Calculated properties

Formula, Symmetry, Method, Result
TaCo₂Ni, "I4̄m2, no. 119", r²SCAN, μ_0M 0.50 T; DOS spin polarization at E_F -33 %
Ba₂CuAu₆Si, "R3̄m, no. 166", r²SCAN, ρ × λ (worst axis) 30.7 ×10⁻¹⁶ Ω m²
AgBSe₂, "P1̄, no. 2", r²SCAN+rVV10, mean Bader basin volume V_Bader of Ag 22.4 Å3; mean Bader basin volume V_Bader of B 8.2 Å3; mean Bader basin volume V_Bader of Se 30.4 Å3
Cr3Ni12Ga, P4/mmm, r²SCAN, "volume dependence of the magnetic moment, ∂ln m/∂ln V 2.12; modulus of hydrostatic compression 196 GPa"
monoclinic CaSi₂O₅, -, r²SCAN, elastic constant C46 29.7 GPa
La2Co3Ga, Fmmm, r²SCAN, calculated band gap E_g 0.00 eV
EuCl₂·2H₂O, "C2/c, no. 15", r²SCAN+rVV10, electric field gradient V_zz at Eu 9.09 ×10²¹ V/m²; η_Q(Eu) 0.26; Eu NQCC (absolute value) 198 MHz; maximum europium nuclear quadrupole resonance (NQR) frequency 58.8 MHz; electric field gradient V_zz at O -12.6 ×10²¹ V/m²; η_Q(O) 0.88
LaIBr₂, "Cmcm, no. 63", r²SCAN+rVV10, "hole mass parallel to the c-axis 0.50 m₀; a-axis hole mass m_h,a 1.9 m₀; m_h* (∥ b) 3.1 m₀"
Pd₉Zn₂Bi, "P4/mmm, no. 123", r²SCAN, electric field gradient V_zz at Zn 0.03 ×10²¹ V/m²; electric field gradient V_zz at Bi 6.95 ×10²¹ V/m²; η_Q(Bi) 0.00; Bi NQCC (absolute value) 70.9 MHz; maximum bismuth nuclear quadrupole resonance (NQR) frequency 11.8 MHz
Ce4Sn3Si, Pm, r²SCAN, ρ × λ (worst axis) 223 ×10⁻¹⁶ Ω m²
K₆Br₅Cl, "C2/m, no. 12", r²SCAN+rVV10, mean Bader basin volume V_Bader of K 21.8 Å3; mean Bader basin volume V_Bader of Br 47.5 Å3; mean Bader basin volume V_Bader of Cl 41.4 Å3
SrMg₂Pt, "Cmcm, no. 63", r²SCAN, shear modulus of elasticity 22.4 GPa; Young's modulus 57.3 GPa; Poisson ratio 0.28; density 5.52 g/cm³; modulus of hydrostatic compression 42.7 GPa; universal anisotropy index A^U 0.25
Ca₈CuSn₂, "C2/m, no. 12", r²SCAN, incompressibility 27 GPa
CsMn₂InCl₆, "C2/c, no. 15", r²SCAN+U+rVV10, average volume per atom 29.8 Å³/atom
ZrCuAu₂, "Pmmn, no. 59", r²SCAN, "abs. cross section per particle volume (small sphere in water, 400–700 nm) 18 μm²/μm³; abs. cross section per particle volume (small sphere in water, 700–1350 nm) 5.6 μm²/μm³"
Ta₂Ir₃B₅, "Imm2, no. 44", r²SCAN, density of states at the Fermi level 0.25 per eV per atom